Calculated properties

With r²SCAN+U, we obtain for GaCr(BO3)2 [R-3] a max. atomic moment of 2.48 μB, a volume magnetization μ_0M of 0.41 T and an energy gain of the FM state over the most stable alternative spin configuration of 1 meV per magnetic atom. With r²SCAN, we obtain for Sc2CuN [P4/nmm] a net spin moment of 0.00 μB per atom. With HSE, we obtain for KBaPb2Hf2TiTaS12 [P-1] a theoretical band gap E_g of 1.56 eV. Calculations on Ta2WB2 [P4/mbm] with r²SCAN yield an incompressibility of 306 GPa. Calculations on Ca3Ta4O12F2 [R-3m] with r²SCAN yield a formation energy from the elements of -3.41 eV/atom. With GGA-PBEsol, we obtain for a LiRh2Ga3(01-11) slab [P-3m1] a γ_surf of 1.23 J/m². With phonons alone in r²SCAN, at 300 K, we obtain for Ni3Be2Zn [P4/mmm] (spin-orbit: if heavy) a phonon-limited electrical resistivity at room temperature (r2SCAN, including any spin-orbit correction) of 4.24 uOhm cm and a r2SCAN electron mean free path at room temperature, including any spin-orbit correction of 25.4 nm. With GGA-PBEsol, we obtain for CaTi3N4 [R-3m] a mass density of 4.88 g cm⁻³, an E_hull (compound itself excluded from the hull) of -3 meV/atom and a Fermi-level density of states of 0.26 per eV per atom. With r²SCAN+U, we obtain for tristrontium tungstate [I4_1/a] (no spin) a V/N of 14.3 A^3/atom. With r²SCAN with independent particles and HSE06's gap, at long wavelengths, we obtain for KHI2 [P2_1/c] (gap: HSE06, wavelength: 589, thickness: 500) a long-wavelength refractive index (IPA) of 1.79 and a zero-frequency birefringence at the independent-particle level of 0.318. With MPB, on r²SCAN with the gap of HSE06, we obtain for YSb3S6 [Pmn21] (gap: HSE06, wavelength: 1310, height: 262) a minimum waveguide pitch (two guides, λ = 1310 nm) of 878 nm. Calculations on Cs2CdGeO4 [Pca21] with r²SCAN+rVV10 yield a V/N of 19.2 A^3/atom.